O vacancy–Cl complex near the amorphous Al2O3/bixbyite In2O3(001) interface, 0.1 Å into the a-Al2O3 from interface 1 by DFT-r2SCAN (remark: one site in one model; shallow levels aren't counted) → stable charge state across the band gap of bixbyite In2O3 1 e